DFT results

Li₇Ti₅O₁₂ (space group P1) by r2SCAN+U → nearest neighbours (Ti–O) 1.95 Å, nearest neighbours (Li–O) 2.06 Å
MnFe₃V₂(PO₄)₆ (space group P1) by r2SCAN+U → nearest neighbours (P–O) 1.49 Å, nearest neighbours (Mn–O) 1.87 Å, nearest neighbours (Fe–O) 1.89 Å, nearest neighbours (V–O) 1.97 Å
LaPd₅Ge₂ (space group Immm) by r²SCAN → mean Bader basin volume (La) 21.6 Å³, mean Bader basin volume (Pd) 18.1 Å³, mean Bader basin volume (Ge) 14.7 Å³
C₁₈H₁₆ (space group C2/c) by r2SCAN+rVV10 → mean electron mass 2.70 electron masses
Rb2Ti3O7 (space group P21/m) by r²SCAN → nearest neighbours (Ti–O) 1.74 Å, nearest neighbours (Rb–O) 2.76 Å
Mg₂GaO₂(BO₃) (space group Pbam) by r²SCAN → mean electron mass 0.41 electron masses
PuH₂Br (space group R3̄m) by r2SCAN+rVV10 → hole mass (in the ab plane) 38 m_e
Fe₃PtAl₄ (space group Pmmm) by r²SCAN → mean Bader charge (Fe) -1.19 e, mean Bader charge (Pt) -3.01 e, mean Bader charge (Al) 1.64 e